## hydroxylated monoclinic HfO2(-111), with 2.3 terminal OH and 2.3 bridging OH per nm², full inhibitor layer of aniline (bound by aniline + OH* → C6H6N* + H2O), 1.31 nm² cell, 4.6 molecules per nm²
HSE06-D3(BJ)//r2SCAN+rVV10 results
remark: r2SCAN+rVV10 missed its lab check on layers' densities and losses; the full layer is unfavourable at 200 °C and 100 Pa
mean reaction energy per molecule: 0.06 eV